According to HSE06+BSE, Cd2Al2SiGeO8F2 (C2) has a 589 nm refractive index with excitonic contributions included of 1.862.
At the G0W0+BSE level, trigonal BaAl₂Hf₂O₈ (P3̄) (lattice fixed to that of BaAl₂Ti₂O₈) shows a 589 nm refractive index with excitonic contributions included of 1.785.
According to HSE06+BSE, CsPb2F5 (I4/mmm) has a 589 nm refractive index with excitonic contributions included of 2.018.
At the HSE06+BSE level, trigonal Al₆Se₅S (P3m1) (pressurized to 1.5 GPa) shows a 589 nm refractive index with excitonic contributions included of 2.926.
At the HSE06+BSE level, tetragonal Sc₄SiGeO₁₀ (I4̄m2) ([110], [001] shear strain component = +4.5%) shows a 589 nm refractive index with excitonic contributions included of 1.956.
According to HSE06+BSE, trigonal YLuAl₂O₆ (P3̄m1) (+2% [11̄00] uniaxial strain) has a 589 nm refractive index with excitonic contributions included of 1.980.
At the HSE06+BSE level, orthorhombic ZnSiN₂ ([001], [100] shear strain component = +3%) shows a 589 nm refractive index with excitonic contributions included of 2.299. In experiments on ZnSiN2 (Pna21), the refractive index is 2.179 (film, at 676.4 nm, in the basal plane, TE min guided mode, assumed to be n_x).
At the G0W0+BSE level, NaCl-type BaS (under biaxial strain of +0.8% in the (111) plane) shows a 589 nm refractive index with excitonic contributions included of 2.248. Measurements on unstrained BaS (B1, rock salt, Fm-3m) find a refractive index of 2.155 (at 589 nm).
According to G0W0+BSE, La2Hf2O7 (C2/m) has a 589 nm refractive index with excitonic contributions included of 1.958.
At the HSE06+BSE level, Ruddlesden-Popper Sr₂SnO₄ (I4/mmm) shows a 589 nm refractive index with excitonic contributions included of 2.040.
According to G0W0+BSE, alpha-PbO2-type SiO₂ has a 589 nm refractive index with excitonic contributions included of 1.782. As measured, SiO2 (amorphous, fused quartz) has a refractive index of 1.46 (visible).
According to HSE06+BSE, tetragonal LuBiAl₂O₆ (P4/mmm) has a 589 nm refractive index with excitonic contributions included of 2.514.